A Na_Mg-B_Mg pair in MgO (most stable geometry for each charge state) was studied in DFT-r2SCAN (remark: the supercell may bias an open shell's anisotropy; not checked against measurements), where its minimum dE_f/dε over defect orientations for biaxial tensile strain in the (001) plane, q = +1, EF at the VBM equals -135 meV/%, its maximum dE_f/dε over defect orientations for biaxial tensile strain in the (001) plane, q = +1, EF at the VBM equals -103 meV/%, its dE_f/dε for uniaxial stress ∥ [110] (ε > 0 in tension, q = +1, EF = E_VBM, min. over orientations) equals -88 meV/% and its max. dE_f/dε over orientations (uniaxial stress ∥ [110], tensile ε > 0, q = +1, EF = E_VBM) equals -9 meV/%.

A Ti_Ga-Li_Ga pair in beta-Ga2O3 in C2/m, #12 (most stable geometry for each charge state) was studied in DD-r2SCAN (remark: the supercell may bias an open shell's anisotropy; not checked against measurements), where its biaxial strain coefficient of the formation energy, (001) plane, tensile strain positive, charge state q = 0 equals -66 meV/% and its formation energy change per unit tensile strain under [100] uniaxial stress, defect charge 0 equals -45 meV/%.

A W_Hf-La_Zr pair in HfZrO4 in Pc, #7 (chemically ordered alloy, most stable configuration at every charge state) was studied in DD-r2SCAN (remark: the supercell may bias an open shell's anisotropy; not checked against measurements), where its dΔE_f/dε for (001) in-plane biaxial strain (positive in tension), q = -1, εF = 0 at the VBM equals -207 meV/% and its strain sensitivity of the charged-state formation energy at the VBM, q = -1, uniaxial tensile stress along [100], signed per unit tensile strain equals -31 meV/%.

A K_i-Mg_Si pair in alpha-quartz SiO2 (most stable geometry for each charge state) was studied in DFT-HSE06 (remark: the supercell may bias an open shell's anisotropy; depends on the cell's size; not checked against measurements), where its biaxial strain coefficient of the formation energy, (001) plane, tensile strain positive, charge state q = 0 equals -214 meV/%, its rate of change of the formation energy with uniaxial-stress tensile strain along [100], q = 0, lowest value over orientations equals -156 meV/% and its rate of change of the formation energy with uniaxial-stress tensile strain along [100], q = 0, highest value over orientations equals -37 meV/%.

Within DD-r2SCAN, a Mg_Cu-Cl_O pair in cuprite Cu2O (most stable geometry for each charge state) (remark: the supercell may bias an open shell's anisotropy; not checked against measurements) is found to have a minimum dE_f/dε over defect orientations for biaxial tensile strain in the (001) plane, q = -1, EF at the VBM of -91 meV/%, a maximum dE_f/dε over defect orientations for biaxial tensile strain in the (001) plane, q = -1, EF at the VBM of 92 meV/%, a dE_f/dε for uniaxial stress ∥ [110] (ε > 0 in tension, q = -1, EF = E_VBM, min. over orientations) of -38 meV/% and a max. dE_f/dε over orientations (uniaxial stress ∥ [110], tensile ε > 0, q = -1, EF = E_VBM) of 39 meV/%.

Ca on Y's site next to Ge on Y's site in cubic Y2O3 in Ia-3 (in its lowest form at each charge) was studied in DFT-HSE06 (remark: the supercell may bias an open shell's anisotropy; not checked against measurements), where its minimum dE_f/dε over defect orientations for biaxial tensile strain in the (001) plane, q = +1, EF at the VBM equals 22 meV/%, its maximum dE_f/dε over defect orientations for biaxial tensile strain in the (001) plane, q = +1, EF at the VBM equals 82 meV/%, its dE_f/dε for uniaxial stress ∥ [110] (ε > 0 in tension, q = +1, EF = E_VBM, min. over orientations) equals -8 meV/% and its max. dE_f/dε over orientations (uniaxial stress ∥ [110], tensile ε > 0, q = +1, EF = E_VBM) equals 44 meV/%.

Within DFT-r2SCAN, a Hf_Al-Hf_Al pair in α-Al2O3 in R-3c, #167 (most stable geometry for each charge state) (remark: the supercell may bias an open shell's anisotropy; not checked against measurements) is found to have a dΔE_f/dε for (001) in-plane biaxial strain (positive in tension), q = -1, εF = 0 at the VBM of -662 meV/%, a dE_f/dε for uniaxial stress ∥ [100] (ε > 0 in tension, q = -1, EF = E_VBM, min. over orientations) of -272 meV/% and a max. dE_f/dε over orientations (uniaxial stress ∥ [100], tensile ε > 0, q = -1, EF = E_VBM) of -213 meV/%.

Si-site vanadium in Si2N2O in Cmc2_1, #36 (most stable geometry for each charge state) was studied in DD-r2SCAN (remark: the supercell may bias an open shell's anisotropy; not checked against measurements), where its biaxial strain coefficient of the formation energy, (001) plane, tensile strain positive, charge state q = 0 equals -120 meV/% and its formation energy change per unit tensile strain under [100] uniaxial stress, defect charge 0 equals -72 meV/%.